| Formula | Space group | Case | Theory | Remark | Result |
|---|---|---|---|---|---|
| rhodium aluminide (RhAl) | Pm-3m | Ga atom occupying a Rh lattice site (GaRh), chemical-potential range limited by precipitation of the pure elements or by vacancies forming spontaneously, without other compounds as competing phases | PBEsol on r2SCAN geometries | not checked against measurements | solution energy of Ga under Rh-rich conditions, relative to bulk Ga 3.13 eV; solution energy of Ga under Al-rich conditions, relative to bulk Ga 1.20 eV |
| rhodium silicide (RhSi) | Pnma | Mo atom occupying a Rh lattice site (MoRh), chemical-potential range limited by precipitation of the pure elements or by vacancies forming spontaneously, without other compounds as competing phases | RPBE on r2SCAN geometries | not checked against measurements | solution energy of Mo under Rh-rich conditions, relative to bulk Mo 1.84 eV; solution energy of Mo under Si-rich conditions, relative to bulk Mo 0.26 eV |
| pentatitanium trisilicide (Ti5Si3) | P63/mcm | H at an interstitial site (H_i), energetically preferred site, H with 6 neighboring Ti, referenced to H2 gas | r2SCAN+rVV10 on rescaled r2SCAN geometries | not checked against measurements | dissolution energy neglecting zero-point vibrations -0.67 eV; energy of solution corrected for zero-point vibrations using r2SCAN frequencies -0.68 eV |
| additional titanium atom in an amorphous Si-rich SiN:H matrix with 13 atomic percent hydrogen | - | q = +4, midgap Fermi level, mean over the most stable site in each supercell | PBEsol on r2SCAN geometries | not checked against measurements; the glass is a bond-switching model; an electronic state is unsure; the guest binds to a flaw of the glass in some cells | solution energy referenced to bulk Ti 5.52 eV; E_sol (ref. free Ti atom) -0.31 eV |
| molybdenum phosphide (MoP) | P-6m2 | N at a vacancy trap on the Mo sublattice, N neighboring 3 P and 1 Mo, vacancy creation included, reference states: N2(g) for added N, elemental molybdenum for removed Mo | RPBE on rescaled r2SCAN geometries | not checked against measurements | dissolution energy neglecting zero-point vibrations 4.05 eV; energy of solution corrected for zero-point vibrations using r2SCAN frequencies 4.08 eV |
| iridium dioxide (IrO2) | P42/mnm | P at a vacancy trap on the Ir sublattice, P coordinated by 6 O, vacancy formation energy included, P from PH3 releasing H2, removed Ir referenced to elemental Ir | r2SCAN | not checked against measurements | dissolution energy neglecting zero-point vibrations -1.91 eV; ZPE-corrected solution energy -2.08 eV |
| an extra Pt atom in amorphous Ru50Ti50 | - | relaxed from the largest voids, mean over sites | RPBE on r2SCAN geometries | not checked against measurements; a learned potential made the glass; the glass settled further at some sites | solution energy referenced to bulk Pt -0.92 eV |
| Ru2Al3 | I4/mmm | Si on Al's site, the lowest of the inequivalent sites | r2SCAN | not checked against measurements | solution energy of Si relative to bulk Si and bulk Al -0.18 eV |
| molybdenum mononitride (MoN) | Pnma | P at an interstitial site (P_i), ground-state site, P source: PH3, by-product: H2 | RPBE on rescaled r2SCAN geometries | not checked against measurements; the defect's cell may have distorted, which slightly raises its energy; the small cell strains the interstitial, raising its energy | dissolution energy neglecting zero-point vibrations 4.35 eV; energy of solution corrected for zero-point vibrations using r2SCAN frequencies 4.21 eV |
| AlCTa2 | P63/mmc | Ag atom occupying a Ta lattice site (AgTa) | RPBE on r2SCAN geometries | not checked against measurements | solution energy of Ag relative to bulk Ag and bulk Ta 3.00 eV |
| niobium monocarbide (NbC) | Fm-3m | Pd atom occupying a Nb lattice site (PdNb), chemical-potential range limited by precipitation of the pure elements or by vacancies forming spontaneously, without other compounds as competing phases | optB86b-vdW on r2SCAN geometries | not checked against measurements | solution energy of Pd under Nb-rich conditions, relative to bulk Pd 3.40 eV; solution energy of Pd under C-rich conditions, relative to bulk Pd 3.27 eV |
| AuAl2 | Fm-3m | Si on Al's site, rich limits set by the pure elements or spontaneous vacancies, ignoring other compounds | RPBE on r2SCAN geometries | not checked against measurements | solution energy of Si under Au-rich conditions, relative to bulk Si 0.32 eV; solution energy of Si under Al-rich conditions, relative to bulk Si 0.94 eV |
| interstitial Ag atom in normal-density a-SiO2 generated by bond switching | - | q = +1, midgap Fermi level, mean over the most stable site in each supercell | HSE06 on r2SCAN geometries | not checked against measurements; the glass is a bond-switching model | E_sol (ref. free Ag atom) -1.06 eV |
| palladium silicide (Pd2Si) | P-62m | Ta atom occupying a Pd lattice site (TaPd), lowest-energy inequivalent site | r2SCAN | not checked against measurements | solution energy of Ta relative to bulk Ta and bulk Pd 1.15 eV |
| AlCTi2 | P63/mmc | Fe atom occupying an Al lattice site (FeAl) | r2SCAN | not checked against measurements | solution energy of Fe relative to bulk Fe and bulk Al 1.95 eV |
| Nb2N | P-31m | interstitial Ga | RPBE on r2SCAN geometries | not checked against measurements; it pushes an atom of N off its site | solution energy of Ga relative to bulk Ga 4.46 eV |
| Ge interstitial in a-AlN | - | q = +4, midgap Fermi level, mean over the most stable site in each supercell | PBEsol on r2SCAN geometries | not checked against measurements; a learned potential made the glass | solution energy referenced to bulk Ge 4.24 eV; E_sol (ref. free Ge atom) 0.09 eV |
| Rh interstitial in a-MgAl2O4 | - | q = +1, midgap Fermi level, mean over the most stable site in each supercell | PBEsol on r2SCAN geometries | not checked against measurements; a learned potential made the glass | solution energy referenced to bulk Rh 3.62 eV; E_sol (ref. free Rh atom) -3.05 eV |
| TiSi2 | Cmcm | Bi on Si's site, the lowest of the inequivalent sites, rich limits set by the pure elements or spontaneous vacancies, ignoring other compounds | optB86b-vdW on r2SCAN geometries | not checked against measurements | solution energy of Bi under Ti-rich conditions, relative to bulk Bi 2.01 eV; solution energy of Bi under Si-rich conditions, relative to bulk Bi 2.86 eV |
| molybdenum monocarbide (MoC) | P-6m2 | Mn atom occupying a Mo lattice site (MnMo), chemical-potential range limited by precipitation of the pure elements or by vacancies forming spontaneously, without other compounds as competing phases | PBEsol on r2SCAN geometries | not checked against measurements | solution energy of Mn under Mo-rich conditions, relative to bulk Mn 0.93 eV; solution energy of Mn under C-rich conditions, relative to bulk Mn 0.48 eV |
| CNTi2 | I41/amd | Os atom occupying a Ti lattice site (OsTi), alloy with ordered site occupancies | PBEsol on r2SCAN geometries | not checked against measurements | solution energy of Os relative to bulk Os and bulk Ti 4.53 eV |
| titanium aluminide (TiAl) | P4/mmm | Ar at a vacancy trap on the Al sublattice, Ar neighbors: 4 Ti + 4 Al, incl. vacancy formation energy, μ(Ar) from Ar(g), μ(Al) from elemental Al | r2SCAN | not checked against measurements; run without spin, though r2SCAN would give the crystal moments | dissolution energy neglecting zero-point vibrations 6.95 eV; ZPE-corrected solution energy 6.98 eV |
| CuAl2 | I4/mcm | Ca on Al's site | PBEsol on r2SCAN geometries | not checked against measurements | solution energy of Ca relative to bulk Ca and bulk Al 0.24 eV |
| Mo2C | Pbcn | Fe on Mo's site | optB86b-vdW on r2SCAN geometries | not checked against measurements | solution energy of Fe relative to bulk Fe and bulk Mo 0.89 eV |